DFT results

- the gas-phase dissociative electron attachment e⁻ + GeFCl3 → GeCl3 + F⁻: B2GP-PLYP-D3(BJ)//ωB97X-D3(BJ) (remark: not checked against measurements) reaction threshold energy from thermochemistry at 0 K 1.73 eV
- gas-phase EI fragmentation AsF2Br + e⁻ → [AsFBr]⁺ + F + 2e⁻: CCSD(T)//ωB97X-D3(BJ) (remark: not checked against measurements) reaction threshold energy from thermochemistry at 0 K 13.37 eV